First-principles data

Crystal, Space group, System, Method, Fermi-level renormalisation factor Z from single-shot GW on r²SCAN, G0W0 band narrowing at the Fermi level (r2SCAN starting point) [%], Occupied bandwidth from G₀W₀ on top of r²SCAN [eV]
Bi1 O6 Sn1 Sr2, No. 14, start: r²SCAN, G0W0@r2SCAN, 0.58, -13, 1.08